Calculated properties

Q: What does HSE06 give for Pb3SnSe2Te2 (Cm, no. 8)?
A: The a-axis lattice constant is 14.83 Å, the cell length b is 4.455 Å, the c lattice constant is 7.743 Å, the crystallographic density Dx is 7.596 g/cc, the average distance from each atom to its closest neighbor is 3.020 Å and the β angle of the conventional unit cell is 99.56 °.

Task: estimate the PBEsol result for the Li3CeSb2(10-10) surface (P-3m1, no. 164) (thickness t = 11.8 Å).
Answer: specific surface energy 1.01 J m-2